DFT results

With VASP (PBE, half hole), we obtain for the oxygen-bridged dimer F-Si(O)-O-Si-CH<sub>3</sub> strained by +1% an O 1s core-level shift of -0.86 eV, a Si 2p chemical shift for the left atom of 2.30 eV and a Si 2p core-level shift of the right atom of 1.12 eV.